Task: estimate the PET-OMat-S (machine-learned potential) result for a neutral Ge vacancy (next to 1 Se and 2 Te) in Ge₄SSeTe₂ (space group Pm, no. 6) (32-atom cell, chemical potentials of the pure elements) (remark: doubtful: it includes the strain energy of another functional's geometry).
Answer: ΔEf 0.7 eV

Task: estimate the GGA-PBE result for a neutral N vacancy (next to 2 Mg and 3 Sn) in MgSnN₂ (space group P-6m2, no. 187) (32-atom cell, chemical potentials of the pure elements).
Answer: ΔEf 0.7 eV